First-principles data

According to HSE06 hybrid DFT, Rh8Co (I4/mmm) (remark: not the ground state) has a calculated band gap of 0.0 eV.
According to DFT (PBEsol), a neutral Ca-site vacancy in CaGeO3 (calcium metagermanate) (R-3) (supercell size: 40 atoms) has a calculated widest gap near the Fermi level of 3.775 eV and a calculated gap between filled and empty levels of 0.000 eV.
At the DFT (PBEsol) level, Cr substituting for Ge in A15 V3Ge (site fraction 1/8) shows a substitution energy of 1.2 eV.
At the DFT-LDA level, a neutral Al-on-Ga antisite (site 4 of 4) in Ga4AlAs4Sb (R3m) (supercell size: 30 atoms, reference: pure elements) (remark: doubtful: it includes the strain energy of another functional's geometry) shows a formation energy of -0.3 eV.
At the r2SCAN meta-GGA level, Ca substituting for Mg (11-fold site) in Mg4Ag2Cu (R-3m) (site fraction 1/16) shows a density of states within about 0.4 eV of the Fermi level of 0.324 states/eV per atom.
According to HISS, Sc4Ge3 (I-43d) has a bulk modulus of 92 GPa.
According to DFT (PBEsol), MnNiSn (P6_3/mmc) has a magnetic moment of 1.1 μB/atom.
At the DFT (PBEsol) level, HfNb5Mn4Ru2 (I4mm) (two dopants in close proximity) shows a density of states within about 0.4 eV of the Fermi level of 0.631 states/eV per atom and an interaction energy of the pair (negative for attraction) of -0.246 eV.
According to DFT (PBEsol), Ca2CoNiO2 (I-42m) has a density of 4.516 g/cm³, a mean distance to the nearest neighbour of 1.998 Å, a lattice constant a of 5.036 Å, a lattice constant c of 13.32 Å, a mean distance from Ni to its 2 nearest neighbours of 1.785 Å and a mean distance from Co to its 2 nearest neighbours of 1.776 Å.
According to PBEsol+SOC, a thin (110)-oriented layer of Co2Pt (~7 Å thick ({100} of the parent cubic lattice)) has a magnetic moment of 1.3 μB/atom.
According to DFT (PBEsol), Ca2Pt3NiGe4 (C222) has a density of states within about 0.4 eV of the Fermi level of 0.517 states/eV per atom.
According to HISS+SOC, the (11-20) surface of MgZn3Se3Te (R3m) (8.2 Å film) (remark: doubtful: it includes the strain energy of another functional's geometry) has a surface energy of 0.4 J/m2.
According to optB88-vdW, a thin (10-10)-oriented layer of Ca2RhZn3 (approximately 9 Å thick, indexed in the unit cell of the ordered structure) has a density of states within about 0.2 eV of the Fermi level of 0.579 states/eV per atom.
At the PBEsol+DMFT level, TaTiPtAl3 (P63mc) shows a largest lasting moment of a d shell in the paramagnet of 0.223 μB, a largest instantaneous moment of a d shell of 1.632 μB and a mass enhancement of the quasiparticles of 1.097.
At the r2SCAN meta-GGA level, a neutral Sn-site vacancy in NiSn2 (Fm-3m) (supercell of 24 atoms, under nickel-rich conditions) (remark: doubtful) shows a formation energy of 0.9 eV.
At the HSEsol level, Zr6B2CS3 (P-1) shows a density of states within about 0.4 eV of the Fermi level of 0.266 states/eV per atom.
At the r2SCAN+rVV10+SOC level, the (110) facet of L21 TiPd2In (9.0 Å thick film) shows a density of states within about 0.2 eV of the Fermi level of 0.857 states/eV per atom.
At the r2SCAN-L level, Ba2SrCaSeS3 (Pm) (remark: doubtful) shows an electron effective mass of 0.46 m_e.
At the MACE-MPA-0 (machine-learned potential) level, LaY3Sb3Bi (Immm) shows a shear modulus (Hill average) of 32.70 GPa, a Young's modulus (Hill average) of 81.81 GPa, a highest zone-centre vibration of the computed cell of 157.7 cm⁻¹, an energy of mixing from La4Sb3Bi and Y4Sb3Bi in the I4/mmm structure of 16.31 meV/atom, a Poisson's ratio (Hill average) of 0.251 and a longitudinal speed of sound in a polycrystal of 3.922 km/s.
At the r2SCAN meta-GGA level, Mo substituting for Cr in MoSi2-type Cr2Al (5.56% Mo doping) shows a density of states within about 0.4 eV of the Fermi level of 0.716 states/eV per atom.
According to HSE03, the (11-20) facet of Ti4CuAl3 (R3m) (4.3 Å thick film) has a calculated band gap of 0.0 eV.
At the DFT (PBEsol) level, Cd substituting for Ir in K2NaIrH6 (Fm-3m) (site fraction 1/4) shows a net spin moment of the cell of 1 μB and a largest spin moment on one atom of 0.095 μB.
At the HSE06 hybrid DFT level, the (110) surface of YGe3 (Cmcm) (3.9 Å film) shows a work function of 3.3 eV.
According to r2SCAN meta-GGA, a neutral Pd-on-In antisite in PdCu2In (P4/mmm) (32-atom cell) has a mean outward shift of the defect site's first shell of neighbours of -0.040 Å and a largest shift of a host atom of 0.071 Å.